First-principles data

We ran HSE06 on Zr at the Sc position (8-fold site) in Sc$_{5}$Te$_{3}$ (scandium telluride) (P6$_{3}$/mcm, No. 193) (10% Zr) and found that its DOS within ~0.4 eV of E$_{F}$ is 0.582 states/eV per atom.

When Sb at the Te position (site 2 of 2) in Pt$_{2}$SSe$_{2}$Te (Cm, No. 8) (25% Sb) is calculated with rVV10, the DOS within ~0.4 eV of E$_{F}$ is 0.273 states/eV per atom.